{"compound": "Al3 Ta1", "space_group": "No. 139", "system": "N_i-V_Al complex, V_Al at Wyckoff 4d, D0₂₂ (Al3Ti-type)", "method": "r2SCAN", "remark": "not checked against measurements", "relative formation energy of N (most stable site = 0) under extreme Al-rich conditions, at which a native defect forms at no energy cost [eV]": 2.84, "relative formation energy of N (most stable site = 0) under extreme Ta-rich conditions, at which a native defect forms at no energy cost [eV]": 0.62, "ΔE_f relative to the most stable N site (midpoint chemical potentials) [eV]": 1.19}
{"compound": "Al2 La1", "space_group": "No. 227", "system": "N_i-V_La complex", "method": "RPBE", "remark": "not checked against measurements", "relative formation energy of N (most stable site = 0) under extreme Al-rich conditions, at which a native defect forms at no energy cost [eV]": 0.17, "relative formation energy of N (most stable site = 0) under extreme La-rich conditions, at which a native defect forms at no energy cost [eV]": 2.46, "ΔE_f relative to the most stable N site (midpoint chemical potentials) [eV]": 1.32}
{"compound": "Al3 Zr4", "space_group": "No. 191", "system": "N_i-V_Al complex", "method": "r2SCAN", "remark": "not checked against measurements", "relative formation energy of N (most stable site = 0) under extreme Zr-rich conditions, at which a native defect forms at no energy cost [eV]": 0.46, "relative formation energy of N (most stable site = 0) under extreme Al-rich conditions, at which a native defect forms at no energy cost [eV]": 2.24, "ΔE_f relative to the most stable N site (midpoint chemical potentials) [eV]": 1.35}